[PBEsol on r2SCAN geometries] Mo₂C (dimolybdenum carbide) in Pbcn, solute Al atoms, element-rich limits at μ_i = μ_i(pure element) or where a vacancy formation energy reaches zero, other compounds neglected (remark: the same calculation in r2SCAN missed its lab check): equilibrium E_a for Mo-vacancy-assisted diffusion from the ground-state site, Mo-rich = 5.57 eV, equilibrium E_a for Mo-vacancy-assisted diffusion from the ground-state site, C-rich = 5.27 eV
[PBEsol on r2SCAN geometries] MoSi₂ (molybdenum disilicide) in I4/mmm, solute Cu atoms, element-rich limits at μ_i = μ_i(pure element) or where a vacancy formation energy reaches zero, other compounds neglected (remark: the same calculation in r2SCAN missed its lab check; may not be converged with the cell's size; this route is in doubt): equilibrium E_a for Mo-vacancy-assisted diffusion from the ground-state site, Mo-rich = 12.41 eV, equilibrium E_a for Si-vacancy-assisted diffusion from the ground-state site, Mo-rich = 2.70 eV, equilibrium E_a for Mo-vacancy-assisted diffusion from the ground-state site, Si-rich = 8.02 eV, equilibrium E_a for Si-vacancy-assisted diffusion from the ground-state site, Si-rich = 3.73 eV
[optB86b-vdW on r2SCAN geometries] Mo₂N (dimolybdenum nitride) in I4₁/amd, solute W atoms, element-rich limits at μ_i = μ_i(pure element) or where a vacancy formation energy reaches zero, other compounds neglected (remark: the same calculation in r2SCAN missed its lab check; the host's order may not be its lowest; the perfect host can distort, which makes this less sure; may not be converged with the cell's size; this route is in doubt): equilibrium E_a for Mo-vacancy-assisted diffusion from the ground-state site, Mo-rich = 3.19 eV, equilibrium E_a for Mo-vacancy-assisted diffusion from the ground-state site, N-rich = 2.94 eV
[RPBE on r2SCAN geometries] MoC (molybdenum monocarbide) in P6̄m2, solute Co atoms, element-rich limits at μ_i = μ_i(pure element) or where a vacancy formation energy reaches zero, other compounds neglected (remark: the same calculation in r2SCAN missed its lab check): equilibrium E_a for Mo-vacancy-assisted diffusion from the ground-state site, Mo-rich = 8.07 eV, equilibrium E_a for C-vacancy-assisted diffusion from the ground-state site, Mo-rich = 5.18 eV, equilibrium E_a for Mo-vacancy-assisted diffusion from the ground-state site, C-rich = 7.70 eV, equilibrium E_a for C-vacancy-assisted diffusion from the ground-state site, C-rich = 6.29 eV
[optB86b-vdW on r2SCAN geometries] MoN (molybdenum mononitride) in Pnma, solute Cu atoms, element-rich limits at μ_i = μ_i(pure element) or where a vacancy formation energy reaches zero, other compounds neglected (remark: the same calculation in r2SCAN missed its lab check; the perfect host can distort, which makes this less sure; this route is in doubt): equilibrium E_a for Mo-vacancy-assisted diffusion from the ground-state site, Mo-rich = 3.56 eV, equilibrium E_a for Mo-vacancy-assisted diffusion from the ground-state site, N-rich = 2.48 eV